Calculations on a free-standing (111) film of 2 cation layers cut from non-polar orthorhombic (Pbcn) HfO2 (indexed on a 4.9 × 5.7 × 5.2 Å cell, bare) with r²SCAN+rVV10 (remark: this method missed its lab check) yield an interlayer relaxation between cation layers 1 and 2 relative to the bulk (numbered from the surface, averaged over both faces) of -0.5 %.
Calculations on a free-standing (100) slab of antipolar orthorhombic (Pbca) ZrO$_2$ with 6 cation layers (indices referred to a 10.1 × 5.3 × 5.1 Å cell, 1 × (2 N substituting for 3 O) per 27 Å² surface cell on each side) with r²SCAN+rVV10 (remark: not checked against measurements) yield an interlayer relaxation between cation layers 1 and 2 relative to the bulk (numbered from the surface, averaged over both faces) of -8.7 %, an interlayer relaxation between cation layers 2 and 3 relative to the bulk (numbered from the surface, averaged over both faces) of -0.3 % and an interlayer relaxation between cation layers 3 and 4 relative to the bulk (numbered from the surface, averaged over both faces) of -0.2 %.
Calculations on a free-standing (101) film of 8 cation layers cut from non-polar orthorhombic (Pbcn) Hf0.5Zr0.5O2 (indexed on a 4.9 × 5.7 × 5.2 Å cell, Hf and Zr in alternate planes, bare) with r²SCAN+rVV10 (remark: this method missed its lab check; it may have no barrier to the lower form; only metastable) yield an expansion (+) or contraction (−) of the 1–2 cation layer spacing relative to bulk (numbering starts at the face with the higher vacuum level) of -33.5 %, an expansion (+) or contraction (−) of the 2–3 cation layer spacing relative to bulk (numbering starts at the face with the higher vacuum level) of 19.1 %, an expansion (+) or contraction (−) of the 3–4 cation layer spacing relative to bulk (numbering starts at the face with the higher vacuum level) of -10.9 %, an expansion (+) or contraction (−) of the 4–5 cation layer spacing relative to bulk (numbering starts at the face with the higher vacuum level) of 8.2 %, an expansion (+) or contraction (−) of the 5–6 cation layer spacing relative to bulk (numbering starts at the face with the higher vacuum level) of -9.2 % and an expansion (+) or contraction (−) of the 6–7 cation layer spacing relative to bulk (numbering starts at the face with the higher vacuum level) of 20.2 %.